Formula  Case  Theory  Remark  Result
Si(100)-(2×1), with one NH2 and one H on each dimer, and every NH2 on the same side of the row  Cl atom (bonded to Si of the surface) of reacted Cl2 (split into Cl (on Si) and Cl (with no bond to the surface)), coverage 0.85 per nm²  HSE06 ΔSCF on r2SCAN+rVV10 geometries  not checked against measurements; other products may be lower  core-level Cl 2p3/2 binding-energy shift (relative to Cl bonded to Cl in gaseous Cl2) -4.52 eV
NH2/NH-terminated β-Si3N4(0001) with 6.0 NH2 nm⁻² and 6.0 NH nm⁻²  Cl atom (in Cl4W; bonded to W; one of 4 alike) of the adsorbed product of the step N-H* + WCl5 → N-WCl4* + HCl, surface coverage 0.67 nm⁻²  PBEsol ΔSCF on r2SCAN+rVV10 geometries  not checked against measurements; the product may have lower forms  core-level Cl 2p3/2 binding-energy shift (relative to Cl bonded to H in gaseous HCl) -5.32 eV
Ru(0001) slab with an ordered (2×2) overlayer of O adatoms in threefold hcp positions (¼ monolayer)  Cl atom (bonded to Ti, and to Ru of the surface; one of 2 alike) of intact adsorbed TiCl4, surface coverage 0.99 nm⁻²  PBEsol ΔSCF on r2SCAN+rVV10 geometries  not checked against measurements; partly dissociated, with a bond stretched by over 18%; at best metastable, as a reacted form is lower; a bond of the surface opens  core-level Cl 2p3/2 binding-energy shift (relative to Cl bonded to Ti in gaseous TiCl4, after adding the adsorbate-free surface's work function) -2.42 eV
pristine C54 TiSi2(001)  Cl atom (bonded to Ta) of intact adsorbed TaCl5, surface coverage 0.64 nm⁻²  r2SCAN ΔSCF on r2SCAN+rVV10 geometries  not checked against measurements; the thin slab distorts; the surface is metastable, as it has a lower form; at best metastable, as a reacted form is lower; a charge-transfer final state, so the main line may lie higher  core-level Cl 2p3/2 binding-energy shift (relative to Cl bonded to Ta in gaseous TaCl5, 2.27 Å from its heavy neighbour, after adding the adsorbate-free surface's work function) -5.12 eV; final-state (screening) part of the Cl 2p3/2 shift (relative to Cl bonded to Ta in gaseous TaCl5, 2.27 Å from its heavy neighbour, after adding the adsorbate-free surface's work function) -1.79 eV
(0001) surface of AlN with three fluorine atoms for every four outermost aluminum atoms  Cl atom (bonded to Al of the surface) of reacted SiCl4 (split into Cl3Si (on F) and Cl (on Al)), surface coverage 1.00 nm⁻²  HSE06 ΔSCF on r2SCAN+rVV10 geometries  not checked against measurements; the slab has an unscreened polarization field; other products may be lower  core-level Cl 2p3/2 binding-energy shift (relative to Cl bonded to Si in gaseous SiCl4) -1.07 eV
uncovered (111) face of CoSi2 with a terminal silicon–cobalt–silicon trilayer  Cl atom (in Cl2In; bonded to In) of reacted InCl3 (split into Cl2In (on Co and Si) and Cl (on Co and Si)), surface coverage 0.91 nm⁻²  r2SCAN ΔSCF on r2SCAN+rVV10 geometries  not checked against measurements; other products may be lower; a charge-transfer final state, so the main line may lie higher  core-level Cl 2p3/2 binding-energy shift (relative to Cl bonded to In in gaseous InCl3, after adding the adsorbate-free surface's work function) -2.30 eV; final-state (screening) part of the Cl 2p3/2 shift (relative to Cl bonded to In in gaseous InCl3, after adding the adsorbate-free surface's work function) -2.02 eV
OH-terminated amorphous SiO2 (4.1 OH nm⁻²)  Cl atom (in Cl4Si2; bonded to Si; one of 4 alike) of the adsorbed product of the step O-H* + O-Si(SiCl3)Cl2* → (O)2Si(SiCl3)Cl* + HCl (earlier: Si2Cl6 binds at O-H and loses Cl as HCl; SiCl3 = trichlorosilyl), surface coverage 0.69 nm⁻²  r2SCAN ΔSCF on r2SCAN+rVV10 geometries  not checked against measurements; one small patch, and a learned potential made the glass; the surface is metastable, as it has a lower form; the product may have lower forms  core-level Cl 2p3/2 binding-energy shift (relative to Cl bonded to Si in gaseous Si2Cl6) -0.72 eV; initial-state part of the Cl 2p3/2 shift (relative to Cl bonded to Si in gaseous Si2Cl6) -0.21 eV; final-state (screening) part of the Cl 2p3/2 shift (relative to Cl bonded to Si in gaseous Si2Cl6) -0.51 eV
monoclinic HfO2(-111) hydroxylated to 2.3 bridged and 2.3 terminal OH groups/nm²  Cl atom (bonded to Zr, and to 2 Hf of the surface) of intact adsorbed ZrCl4, surface coverage 0.76 nm⁻²  PBEsol ΔSCF on r2SCAN+rVV10 geometries  not checked against measurements; at best metastable, as a reacted form is lower; a bond of the surface opens  core-level Cl 2p3/2 binding-energy shift (relative to Cl bonded to Zr in gaseous ZrCl4) -2.44 eV
OH-terminated amorphous InGaZnO4 (6.9 OH nm⁻²)  Cl atom (bonded to In of the surface; accepting an H bond from O) of reacted HCl (split into Cl (on In) and H (on O)), surface coverage 0.86 nm⁻²  r2SCAN ΔSCF on r2SCAN+rVV10 geometries  not checked against measurements; one small patch, and a learned potential made the glass; the surface is metastable, as it has a lower form; other products may be lower  core-level Cl 2p3/2 binding-energy shift (relative to Cl bonded to H in gaseous HCl) -3.93 eV; initial-state part of the Cl 2p3/2 shift (relative to Cl bonded to H in gaseous HCl) -1.45 eV; final-state (screening) part of the Cl 2p3/2 shift (relative to Cl bonded to H in gaseous HCl) -2.48 eV
amorphous Al2O3 with 7.2 F per nm²  Cl atom (bonded to Al, and to Al of the surface) of intact adsorbed AlCl3, coverage 0.90 per nm²  HSE06 ΔSCF on r2SCAN+rVV10 geometries  not checked against measurements; one small patch, and a learned potential made the glass; the surface is metastable, as it has a lower form; a bond of the surface opens  core-level Cl 2p3/2 binding-energy shift (relative to Cl bonded to Al in gaseous AlCl3) -0.27 eV
clean Ge(100)-p(2×2) with buckled dimers  Cl atom (in BCl2; bonded to B; one of 2 alike) of reacted BCl3 (split into BCl2 (on Ge) and Cl (on Ge)), surface coverage 0.78 nm⁻²  r2SCAN ΔSCF on r2SCAN+rVV10 geometries  not checked against measurements; other products may be lower; less sure, as electrons probably drifted into a level that the hole pulls down  core-level Cl 2p3/2 binding-energy shift (relative to Cl bonded to B in gaseous BCl3) -2.12 eV; final-state (screening) part of the Cl 2p3/2 shift (relative to Cl bonded to B in gaseous BCl3) -2.05 eV
clean (110) surface of molybdenum  Cl atom (in Cl3MoO; bonded to Mo, and to 3 Mo of the surface) of the adsorbed product of the step MoOCl4 → MoOCl3* + Cl*, surface coverage 0.89 nm⁻²  PBEsol ΔSCF on r2SCAN+rVV10 geometries  not checked against measurements; the product may have lower forms  core-level Cl 2p3/2 binding-energy shift (relative to Cl bonded to Mo in gaseous MoOCl4, after adding the adsorbate-free surface's work function) -1.49 eV